Computed values

We ran r2SCAN+rVV10 on 2H-phase MoS₂ (P63/mmc) with 4.17% Ti-for-Mo substitution (dopant concentration 7.7×10²⁰ cm⁻³) (bulk layered structure, superlattice of neutral dopant atoms, dopant-free r2SCAN+rVV10 cell parameters) (remark: not checked against measurements) and found that its mean linear lattice strain if the cell were freed is -0.074 %, its lattice strain along c if the cell were freed is -1.029 %, its lattice strain perpendicular to c if the cell were freed is 0.403 %, its linear lattice strain per dopant density is -0.97 Å³ and its calculated change in the band gap from the dopants' lattice strain alone is -0.062 eV.
When 2H-MoS2 (P63/mmc) with Te on 2.08% of the S sites (7.7×10²⁰ cm⁻³) (bulk layered crystal, periodic array of neutral dopants, at the undoped r2SCAN+rVV10 lattice) is calculated with r2SCAN+rVV10 (remark: not checked against measurements), the mean linear lattice strain if the cell were freed is 0.397 %, the lattice strain along c if the cell were freed is 0.808 %, the lattice strain perpendicular to c if the cell were freed is 0.191 %, the linear lattice strain per dopant density is 5.16 Å³ and the calculated change in the band gap from the dopants' lattice strain alone is 0.040 eV.
We ran DFT-r2SCAN on InP (F-43m) with N replacing 3.12% of the P atoms (6.1×10²⁰ cm⁻³) (periodic dopants (q = 0), undoped r2SCAN+rVV10 cell) (remark: not checked against measurements) and found that its mean linear lattice strain if the cell were freed is -0.488 %, its linear lattice strain per dopant density is -7.96 Å³ and its calculated change in the band gap from the dopants' lattice strain alone is 0.085 eV.
We ran DFT-r2SCAN on S-doped Ge (Fd-3m, 3.12 at.% substitutional S, 1.4×10²¹ cm⁻³) (periodic dopants in charge state q = 0, undoped lattice parameters from r2SCAN) and found that its mean linear lattice strain if the cell were freed is 0.289 % and its linear lattice strain per dopant density is 2.11 Å³.